Simulation summary

Compound & Symmetry & Theory & Anisotropic Migdal–Eliashberg critical temperature Tc (r²SCAN, SOC-corrected where applicable) [K] \\
\hline
ScNiSi & Pnma & anisotropic Eliashberg theory in r2SCAN & 0.2 \\